Simulation summary

Formula  Symmetry  Functional  Remark  net magnetic moment μ [μB per atom]
Mn2Fe3O2  I4/mmm  r²SCAN  -  2.49
TiTaVCo3Ge2Bi  Cm  r²SCAN  -  0.00
Pr2TeF4  R-3m  r2SCAN+rVV10  4f moments left out  0.00
Ta3Ir12Ge2  C222  r²SCAN  -  0.00
LiBa2CaLaSi2N6  Cc  r2SCANh  -  0.00
Sc7TiAs8  Fm-3m  r²SCAN  -  0.00
ordered In0.5Ga0.5P  P-42c  r²SCAN  -  0.00
TaPt2S4  C2/m  r2SCAN+rVV10  the magnetic order is undecided  0.14
TaPt3  P63/mmc  r²SCAN  -  0.00
quicklime (CaO)  P63/mmc  HSEsol  -  0.00
Cs3Rb3In6Sb4Te8  P-1  r2SCAN+rVV10  -  0.00
Zn4Be6Ge3Si7N20  Pc  HSE  -  0.00
Ag23CdTcSb7O32  C2  r²SCAN  the magnetic order is undecided  0.05
Si40C39  I-4  r²SCAN  -  0.00
Sr4Bi3Mn7AlO24  R3  HSE  -  0.08
LiLu2CuSe4  Pmc21  r²SCAN  -  0.00
GaAl2Si2As3  Pmn21  r²SCAN  -  0.00
perovskite-type rubidium tantalate  -  HSEsol  -  0.00
Er6PtI10  P-1  r2SCAN+rVV10  4f moments left out  0.00
Mn2Ir3Pt2  I4/mmm  r²SCAN  -  0.00
Ti5TaW3  P31m  r²SCAN  -  0.00
HfZrO2S2  Pmma  HSE  -  0.00
Cu2Ni2Mo3O12  Pnma  r2SCAN+U  -  0.00
K3SiF7  P4/mbm  r²SCAN  -  0.00